Computed values

Within WC, neutral interstitial Sc (Sc(i)) in rhombohedral MoSc2MgO6 (R3) (40 atoms per supercell) is found to have a total magnetic moment per cell of 9 μ_B and a maximum local spin moment of 1.954 μ_B.

Within AM05, the (11-20) rhombohedral Cu2NiPd surface (R-3m) (film 5.2 angstroms in thickness) is found to have a density of states within about 0.2 eV of the Fermi energy of 1.061 states/eV per atom, a DOS spin polarization near E_F of -61.52 % and a maximum local spin moment of 0.577 μ_B.

the (010) monoclinic AlIn2As2Sb surface (Cm) (film 6.5 angstroms in thickness) was studied in HSE12, where its computed E_g equals 1.08 eV.

monoclinic Cu2LiNaRb2As2 (Pm) was studied in r2SCAN meta-GGA, where its elastic-constant Debye temperature T_D equals 187.5 K.